Computed values

| Crystal | Symmetry | Case | Method | Remark | Result |
|---|---|---|---|---|---|
| monoclinic MoZnO4 | P2/c, No. 13 | Mn dopant on a Mo site (MnMo), 1 in 4 | TM | - | M_tot per cell 1 μB; highest spin moment of any atom 2.265 μB |
| Al4As3Sb | P3m1 | neutral Al interstitial, 64-atom cell, from the pure elements | rMS-RPBEl | doubtful: it includes the strain energy of another functional's geometry | defect formation enthalpy ΔHf 2.81 eV |
| tetragonal PdPt3Ca2Ge4 | P-4m2, No. 115 | - | r²SCAN | - | D(E) averaged from about 0.4 eV below to about 0.4 eV above EF 0.422 states/eV per atom |
| Hf4SnGe | P4/mcc | (101) surface, 6.3 Å film | PBEsol | - | E_vac − EF 3.65 eV |
| orthorhombic MoNb2SiGe | Pmc2_1, No. 26 | - | AM05 | - | cell volume per atom 15.4 Å³ per atom |
| Zn8S5Se3 | R3m | neutral Zn vacancy (site 8 of 8), 48-atom cell, from the pure elements | PBEsol | - | defect formation enthalpy ΔHf 3.77 eV |
| triclinic Zn5HgSe6 | P1, No. 1 | Al dopant on a Zn site (AlZn) (site 1 of 5), 1 in 20 | r²SCAN | - | energy of substitution 0.85 eV |
| Sr2Ag5Al3 | C222 | - | HSE03 | - | D(E) averaged from about 0.4 eV below to about 0.4 eV above EF 0.299 states/eV per atom |
| tetragonal Rh2CeB2C | I4/mmm, No. 139 | (100)-oriented surface, 3.8 Å film | r²SCAN | - | mean nearest-neighbor separation 1.856 Å; slab thickness between the outermost nuclei 1.916 Å; minimum atomic pair distance r_min 1.492 Å |
| LaAu9Zn3 | P-1 | neutral La-on-Au antisite (12-fold site), 26-atom cell, from the pure elements | r²SCAN | - | defect formation enthalpy ΔHf -0.28 eV |
| cubic CrNb | Pm-3m, No. 221 | (110)-oriented surface, 6.5 Å film | r²SCAN | - | net magnetic moment μ 0.86 Bohr magnetons per atom |
| hexagonal IrLa | P6_3/mmc, No. 194 | (10-10)-oriented surface, 3.8 Å film | r²SCAN | - | D(E) averaged from about 0.2 eV below to about 0.2 eV above EF 0.780 states/eV per atom |
| monoclinic Hg3Zn3Cd2S2Te6 | C2, No. 5 | - | TPSSh | - | theoretical band gap 0.92 eV |
| Zn2HgS3 | - | slab model of the (11-20) surface, about 8 Å thick (on the ordered crystal's own axes), with Te for the outermost S | HSE06 | - | theoretical band gap 2.67 eV |
| trigonal TlLaI | P-3m1, No. 164 | - | EV93 | - | effective mass of electrons 0.92 mₑ |
| orthorhombic TaLaN2O | Pmc2_1, No. 26 | neutral O self-interstitial (O_i), 40-atom cell, from the pure elements | MACE-MPA-0 (machine-learned potential) | - | defect formation enthalpy ΔHf -0.03 eV |
| cubic PdRuAs | F-43m, No. 216 | (110)-oriented surface, 10.1 Å film | HSE06 | - | D(E) averaged from about 0.2 eV below to about 0.2 eV above EF 0.419 states/eV per atom |
| Pd2Te | I4/mmm | (001) surface, 16.5 Å film | rev-vdW-DF2 | - | D(E) averaged from about 0.2 eV below to about 0.2 eV above EF 0.564 states/eV per atom |
| monoclinic Al6Cu2AgNi | Cm, No. 8 | (010)-oriented surface, 8.2 Å film | HSE06 | - | D(E) averaged from about 0.2 eV below to about 0.2 eV above EF 0.218 states/eV per atom |
| La4GeSb | P21/m | (001) surface, 8.6 Å film | r²SCAN | - | D(E) averaged from about 0.2 eV below to about 0.2 eV above EF 1.391 states/eV per atom |
| tetragonal Hf3Si2 | P4/mbm, No. 127 | Fe dopant on a Hf site (FeHf) (6-fold site), 1 in 18 | PBEsol | - | energy of substitution 2.28 eV |
| tetragonal Rb2N3I | P4/mbm, No. 127 | (100)-oriented surface, 6.2 Å film | HSE06 | - | surface energy σ 0.13 J/m^2 |
| BaIrP | Cmce | (001) surface, 11.5 Å film | r2SCAN+rVV10 | - | surface energy σ 1.62 J/m^2 |
| orthorhombic Al6Ni5Pt | Cmmm, No. 65 | (010)-oriented surface, 12.3 Å film | PBEsol | - | surface energy σ 1.79 J/m^2 |